DFT results

## Ba3As2 [P-3m1]
PBE results
density: 4.85 g/cm³
energy above competing phases: 27 meV/atom
cohesive energy: 3.40 eV/atom
measured: Ba3As2 (phase not stated): density = 4.1 g/cm³ (288 K)

## RbNiIO6 [P312]
PBE results
net magnetic moment: 0.00 μB per atom

## ScTiCo2H6 [Amm2]
r²SCAN results
computed band gap: 0.00 eV

## Li2BeH4 [R-3], compare: structure
PBEsol against the same structure results
energy in PBEsol above the lower structure in its try's report: 52 meV per atom